Calculated properties

Q: What does DFT-r2SCAN give for a neutral Y monovacancy in Y4Pt3Si in Pmm2, no. 25 (Y-rich)?
A: The formation enthalpy is 3.5 eV.

Q: What does DFT-PBEsol give for a neutral Ca monovacancy in CaAg2Zn3 in P6/mmm, no. 191 (Ca-rich)?
A: The formation enthalpy is 2.7 eV.

Task: estimate the DFT-r2SCAN result for a neutral Ga vacancy in Au2InGa2 in P63/mmc (Ga-rich).
Answer: formation enthalpy 1.0 eV

Task: estimate the r2SCAN+U result for a neutral O vacancy in Zn3Ni3(AsO4)4 in P21/c (O-rich).
Answer: formation enthalpy 2.1 eV

Task: estimate the DFT-r2SCAN result for a neutral O vacancy in R-Nb2O5 in C2/m (O-rich).
Answer: formation enthalpy 4.3 eV

Task: estimate the DFT-r2SCAN result for a neutral N monovacancy in Mg2InPN4 in Pc, no. 7 (N-rich).
Answer: formation enthalpy 3.3 eV

Q: What does r2SCAN+rVV10 give for a neutral Se monovacancy in LiSr2Cu2O2Se2 in I4/mmm, no. 139 (Se-rich)?
A: The formation enthalpy is 2.1 eV.

Experimentally, Rh (Fm-3m) has a vacancy formation energy of 1.9 eV (from non-linear high-temperature specific heat, modulation calorimetry).
Q: What does DFT-r2SCAN give for a neutral Rh vacancy in elemental rhodium (Rh-rich)?
A: The formation enthalpy is 1.8 eV.

Q: What does DFT-r2SCAN give for a neutral Pd vacancy in ScPd2Ga in Fm-3m (Pd-rich)?
A: The formation enthalpy is 1.1 eV.

Task: estimate the DFT-r2SCAN result for a neutral S monovacancy in Zr3ZnS in Cmcm, no. 63 (S-rich).
Answer: formation enthalpy 4.5 eV

Task: estimate the r2SCAN+rVV10 result for a neutral Ag monovacancy in ordered AgTe0.5S1.5 in Cc, no. 9 (Ag-rich).
Answer: formation enthalpy 0.9 eV

Task: estimate the DFT-r2SCAN result for a neutral N monovacancy in Sc3Zr2N4 in R-3m, no. 166 (N-rich).
Answer: formation enthalpy 4.0 eV

Task: estimate the DFT-r2SCAN result for a neutral Zn vacancy in Pa2AuZn3 in Fmmm (Zn-rich).
Answer: formation enthalpy 1.2 eV

Task: estimate the r2SCAN+rVV10 result for a neutral Ag monovacancy in KAg2Te2 in P21/m, no. 11 (Ag-rich).
Answer: formation enthalpy 0.0 eV

Q: What does r2SCAN+rVV10 give for a neutral In vacancy in In6Se7 in P21/m (In-rich)?
A: The formation enthalpy is 0.7 eV.

Q: What does PBE0 give for a neutral O monovacancy in strontium tellurate in Pbcn, no. 60 (O-rich)?
A: The formation enthalpy is 2.1 eV.